First-principles data

Calculations on Bi interstitial in a-Si₃N₄ (charge state q = +2, lowest-energy site per supercell, averaged over supercells) with r²SCAN (remark: this method missed its lab check; a learned potential made the glass; the guest binds to a flaw of the glass in some cells) yield a nearest-neighbor distance of Bi of 2.27 Å.
With r²SCAN, we obtain for the (Hf_{In} + Va_{O}) complex in monoclinic IGZO in #10 (in the cation-ordered cell, at the In site with 6 O nearest neighbours (average bond 2.19 Å) and the O site with 3 In and 1 Zn nearest neighbours (average bond 2.12 Å), spin moment 1 μB for charge +2 and 0 μB for charge +1, with the charge-+2 state metastable) (remark: one charge is never the lowest (negative U); the pair isn't bound at some charges; such values missed their lab check) a Franck–Condon shift d_FC in charge state +2, from the geometry of charge state +1 of 1.12 eV.